* Na2ZnPtO4 (space group P2/m): r²SCAN EFG V_zz (Zn) 6.14 ×10²¹ V/m², Zn-site field-gradient asymmetry parameter 0.15, magnitude of C_Q(Zn) 18.1 MHz, highest Zn NQR frequency 5.41 MHz
* Mg₃₀CaSrO₃₂ (space group P4/mmm, tetragonal): r²SCAN EFG V_zz (Sr) 0.83 ×10²¹ V/m², Sr-site field-gradient asymmetry parameter 0.00, magnitude of C_Q(Sr) 6.10 MHz, highest Sr NQR frequency 1.02 MHz, EFG V_zz (Ca) 0.83 ×10²¹ V/m², Ca-site field-gradient asymmetry parameter 0.00
* Y₇GdO₁₂ (space group I2₁2₁2₁, orthorhombic): r²SCAN EFG V_zz (Gd) -14.8 ×10²¹ V/m², Gd-site field-gradient asymmetry parameter 0.53, magnitude of C_Q(Gd) 453 MHz, highest Gd NQR frequency 237 MHz
* ZrTcSb (space group I4/mmm): r²SCAN EFG V_zz (Zr) -4.49 ×10²¹ V/m², Zr-site field-gradient asymmetry parameter 0.00, magnitude of C_Q(Zr) 19.1 MHz, highest Zr NQR frequency 5.74 MHz, EFG V_zz (Tc) -5.94 ×10²¹ V/m², Tc-site field-gradient asymmetry parameter 0.37